{"compound": "tetragonal Ba3Sr4In", "space_group": "P4/mmm", "method": "DFT (r2SCAN)", "E_f [eV per atom]": -0.15}
{"compound": "monoclinic Ni3Mn3Te2O16", "space_group": "Cm", "method": "r2SCAN+U", "E_f [eV per atom]": -1.32}